We ran HSE06 hybrid DFT on the (11-20) surface of CoAg (P3m1) (4.0 Å film) (remark: doubtful: the cells may be in different spin or electronic states, so their differences needn't come from the stated change) and found that its work function is 3.99 eV.